DFT results

At the PBEsol level, MgCdGe2P3As (space group P1) (+4.5% uniaxial strain along [010]) shows an average volume per atom of 22.9 A^3/atom.